* A15 V3Au (Pm-3n), -2.4% biaxial strain in the (001) plane: PBEsol (remark: without LO-TO splitting) highest phonon wavenumber at q = 0 (without LO–TO splitting) 271 1/cm
* ZrVW4 (F-43m), on the lattice of ZrNbW4: PBEsol DOS near E_F (about ±0.2 eV) 0.664 states/eV per atom, directionally averaged bare plasma frequency 4.416 eV, direction-averaged ρλ 12.87 10⁻¹⁶ Ω m²
* monoclinic Be2HF3 (C2, No. 5): HSE06 calculated E_g 9.00 eV
* rhombohedral ordered Cd0.4Zn0.6Se0.4Te0.6 (R3m, No. 160): PBEsol+U (remark: doubtful: the gap is so narrow that the bands may be inverted) average electron effective mass 0.07 mₑ
* hexagonal Si2CGe (P6_3mc, No. 186), -2.25% biaxial strain parallel to (0001), zero out-of-plane strain: PBEsol phonon-induced electrical resistivity parallel to the basal plane at 300 K 37.86 μΩ·cm, ρ_ph(300 K) along c 52.76 μΩ·cm, λ 0.658, electronic MFP λ_e (T = 300 K) 4.398 nm
* monoclinic AlInSSe2 (Cc, No. 9): PBEsol harmonic average of the effective mass of holes over crystal directions 1.169 mₑ, Hill-averaged shear modulus G_H 16.11 GPa, polycrystalline Young's modulus (Hill) 40.25 GPa, max. Γ phonon freq. (computed cell) 471.3 1/cm, Voigt-Reuss-Hill Poisson ratio ν_VRH 0.250, aggregate compressional wave velocity V_P 3.349 km s⁻¹
* half-Heusler HfPdSn (F-43m, No. 216), biaxially strained by -1.2% in the (111) plane: PBEsol on HSE06 bands+SOC electron mobility averaged over all directions at 300 K 234.9 cm² V⁻¹ s⁻¹, mean electron mobility in the plane of strain at 300 K 227.4 cm² V⁻¹ s⁻¹, electron mobility perpendicular to the strained plane at 300 K 249.8 cm² V⁻¹ s⁻¹, orientation-averaged mobility of holes at 300 K 153.1 cm² V⁻¹ s⁻¹, mean in-plane hole mobility at 300 K (plane of strain) 187.8 cm² V⁻¹ s⁻¹, hole mobility μ_⊥ at 300 K (perpendicular to the strain plane) 83.79 cm² V⁻¹ s⁻¹
* tetragonal CdBe4SSe4 (I-4m2, No. 119): PBEsol average electron effective mass 0.47 mₑ
* orthorhombic W2CSi (Pmn2_1, No. 31): r2SCAN+SOC E_form 0.12 eV atom⁻¹
* InAuSb2 (Pmm2): PBEsol V/N 24.4 Å^3/atom
* Hf4CO3 (Pm-3m): SevenNet-l3i5 (machine-learned potential) E_form -1.92 eV atom⁻¹
* tetragonal Mg3Y2Zr (P4/mmm, No. 123): r2SCAN (remark: doubtful) phonon-induced electrical resistivity parallel to the basal plane at 300 K 85.32 μΩ·cm, ρ_ph(300 K) along c 104.0 μΩ·cm, λ 0.317, electronic MFP λ_e (T = 300 K) 3.223 nm